r²SCAN gives the (100) surface of tetragonal NbNiAl2 (I-4m2) (7.6 Å thick layer) a density of states within about 0.2 eV of the Fermi level of 0.829 states/eV per atom.